Calculated properties

compound; space group; case; method; remark; result
bixbyite In2O3; Ia-3; Ru on In's site, in its lowest form at each charge; DD-r2SCAN; not checked against measurements; "double donor level (2+/+) above Ev 1.75 eV; pressure derivative of the (+2/+1) level position above the valence-band maximum -9 meV/GPa; pressure coefficient of the (+2/+1) transition level relative to the conduction band, as depth below the CBM 45 meV/GPa"
gas-phase reaction RhH(PF3)4 + NH3 → Rh(NH2)(PF3)4 + H2; -; -; PBE0-D3(BJ); "not checked against measurements; a species has a lower, rearranged form"; "enthalpy of reaction at 298 K 285.1 kJ mol⁻¹; ΔS(298 K, 1 bar) for the reaction 14 J/(mol K)"
gaseous ZnMe(Me-amd); -; name: (N,N'-dimethylacetamidinato)(methyl)zinc; ωB97M-V//ωB97X-D3(BJ); not checked against measurements; "vertical ionisation energy (VIE) 7.52 eV; adiabatic IE 7.32 eV"
gas-phase reaction Hf(N(CH3)2)3Cp + SiH3NHSiH3 → Hf(N(SiH3)2)(N(CH3)2)2Cp + HN(CH3)2; -; "second reactant: a molecular model of an imide bridge; surface modeled: silicon nitride"; r2SCAN-D4//ωB97X-D3(BJ); not checked against measurements; ΔH_rxn at 298 K -35.7 kJ mol⁻¹
low-density a-InGaZnO4 (ρ = 5.53 g/cm³); -; "H atom (neighbours Ga at 1.62 Å (which has 3 O), Zn at 1.72 Å (3 O); nearest O at 2.67 and 2.68 Å) at an O vacancy holding one H (charge -1; as H on metal; the missing O was bonded to 1 In, 1 Ga and 2 Zn; nearest metals Ga at 1.9 Å, Zn at 2.0 Å, In at 2.2 Å, Zn at 2.7 Å and Ga at 3.5 Å)"; r²SCAN; "such values missed their lab check, which had only other elements; a learned potential made the glass; it may ionize in a larger cell; metals trap two of the electrons, and in HSE06 such forms are almost never as stable as charge +1"; "quadrupolar coupling C_Q(²H) 0.085 MHz; EFG tensor asymmetry 0.21"
SiH2Cl2 on Si-terminated C54 TiSi2(111) with a preadsorbed chlorine density of 10.3 × 10¹⁴ atoms/cm²; -; 1.36 nm² cell; rev-vdW-DF2; "this method missed its lab check on clean surfaces; the surface itself rearranges; the layer rearranges into a lower form than its reference; an adsorbed state may be short-lived; the layer has a lower arrangement that the search missed; may include a further rebuilding of the surface"; Ead (negative = bound) -0.28 eV
bare Mo(110) surface; -; "reaction MoO2Cl2 → MoOCl2* + O* at a full inhibitor layer of pyrrole (bound by pyrrole → C4H4N* + ½ H2; 4.6 per nm²), 1.54 nm² cell, gas at 10 Pa"; transition-state theory on optB88-vdW//r2SCAN+rVV10; "not checked against measurements; from a constrained structure, not a true saddle; the adsorbed precursor is ionized, so this holds only at about one per cell; the inhibitors move aside, over an unknown barrier; the top may be a constrained point on the way into the layer; with estimated vibrations"; "Arrhenius activation energy referenced to the adsorbed state at 400 °C 0.48 eV; log10 k_fwd (k_fwd in s⁻¹, adsorbed reactant) at 400 °C 8.3; log10(forward TOF / s⁻¹) at 400 °C, without the back reaction 1.4"
bare (110) face of RuAl; -; C atom (bonded to H, O and 2 C) of intact adsorbed iPrOH, coverage 1.00 per nm²; r2SCAN+rVV10; -; "interatomic distance between bonded C and H atoms 1.10 Å; interatomic distance between bonded C and O atoms 1.46 Å; d(C–C) 1.51 Å; height along the surface normal, measured from the adsorbate-free slab's topmost heavy atom 3.2 Å"
Si(OH)3–OSiH3 + H2O (aqueous Si–O cleavage, SiO2 cluster model); -; 6 further explicit waters, in pure water, associative path; ωB97M-V/C-PCM//B3LYP-D4; "this method missed its lab check; the change with temperature is unreliable"; "log10 k (Eyring, per bond, k in s⁻¹, 80 °C, pure water) -1.1; log10 k (Eyring, per bond, k in s⁻¹, 160 °C, pure water) -0.6"
the aqueous half-reaction [RuF5(H2O)]⁻ + e⁻ ⇌ [RuF5(H2O)]²⁻; -; -; r2SCAN-D4/SMD//B3LYP-D4 with no outer waters and a literature proton hydration energy; "the same calculation in ωB97M-V/SMD missed its lab check; the method's mean absolute error on like measurements is 0.26 V"; standard-state reduction potential referenced to SHE -0.51 V
the reaction CHCHO* + O* → CHCO* + OH* on Rh(211); -; -; harmonic transition-state theory on rev-vdW-DF2; this method missed its lab check on barriers; "log10 of the forward rate coefficient in s⁻¹ per surface site at 200 °C, for unit coverages of the reactants -1.2; log10 of the forward rate coefficient in s⁻¹ per surface site at 300 °C, for unit coverages of the reactants 1.3; log10 of the forward rate coefficient in s⁻¹ per surface site at 400 °C, for unit coverages of the reactants 3.1; base-10 logarithm of the per-site reverse rate constant in s⁻¹ at 300 °C and unit coverages -5.4"
post-reaction complex of the ligand exchange Rh(CH2CHCH2)3 + SiH2Cl2 → RhH(CH2CHCH2)2 + SiHCl2CH2CHCH2 in the gas phase; -; singlet; PW6B95-D3(BJ)//ωB97X-D3(BJ); not checked against measurements; enthalpy at 298 K with respect to the infinitely separated reactants -56.3 kJ mol⁻¹